La3CoBi (Pnma) by r2SCAN+rVV10 => electrons per atom (filled shells, La 5d) 2.2, band centre from the Fermi level (filled shells, La 5d) -1.70 eV, electrons per atom (filled shells, La 4f) 0.2, band centre from the Fermi level (filled shells, La 4f) -1.47 eV, electrons per atom (filled shells, Co 3d) 7.9, band centre from the Fermi level (filled shells, Co 3d) -1.73 eV
cubic Y<sub>8</sub>CuSe<sub>7</sub> (Fm-3m) by r²SCAN => reflectance (450 nm) 20 %, reflectance (550 nm) 27 %, reflectance (633 nm) 48 %, reflectance (650 nm) 50 %
monoclinic CaBiF<sub>5</sub> (P2<sub>1</sub>/c) by r²SCAN => mean electron mass 0.92 electron masses
tetragonal HfTiZn (I4mm) by r²SCAN => elastic constant (C11) 193 GPa, elastic constant (C12) 61.7 GPa, elastic constant (C13) 101 GPa, elastic constant (C33) 155 GPa, elastic constant (C44) 115 GPa, elastic constant (C66) 42.5 GPa
rhombohedral Na<sub>4</sub>NiMn<sub>3</sub>S<sub>8</sub> (R-3m) by r²SCAN => volume 17.9 Å³ per atom
orthorhombic Ga<sub>2</sub>SiO<sub>4</sub>F<sub>2</sub> (Pnma) by r2SCAN shifted to the HSE06 gap => onset of direct absorption at 1 per μm 7.06 eV, calculated onset above band gap 0.93 eV, onset of direct absorption at 10 per μm 7.70 eV, direct absorption at 589 nm 0.00 per μm, efficiency of an ideal solar cell 0.5 μm thick by direct absorption 0.0 %
rhombohedral Mg<sub>3</sub>Pd<sub>2</sub>Ga<sub>2</sub> (R-3m) by r²SCAN => colour CIELAB (L*) 81, colour CIELAB (a*) 5, colour CIELAB (b*) 3, colour CIELAB (C*) 6
TaPaMn₂O₈ (Imm2, No. 44) by r2SCAN+U => energy of formation -2.71 eV per atom
monoclinic La(SeO<sub>3</sub>)F (P2<sub>1</sub>/c) by r²SCAN => field gradient Vzz (La) -7.29 ×10²¹ V/m², field gradient's asymmetry (La) 0.70, quadrupole coupling size (La) 36.3 MHz, highest NQR line (La) 7.38 MHz, field gradient Vzz (Se) -36.1 ×10²¹ V/m², field gradient's asymmetry (Se) 0.17
rhombohedral Au<sub>6</sub>Zn (R-3m) by r²SCAN => volume 17.1 Å³ per atom
trigonal CsInSnBr<sub>6</sub> (P312) by r2SCAN+rVV10 => band centre from the valence band top (filled shells, Sn 5s) -4.61 eV, electrons per atom (filled shells, Sn 5p) 1.4, electrons per atom (filled shells, Br 4p) 5.4, band centre from the valence band top (filled shells, Br 4p) -2.06 eV
orthorhombic Ti<sub>2</sub>PtCu<sub>3</sub> (Fddd) by r²SCAN => absorption of a small sphere in water (400 to 700 nm) 13 μm²/μm³, absorption of a small sphere in water (700 to 1350 nm) 5.4 μm²/μm³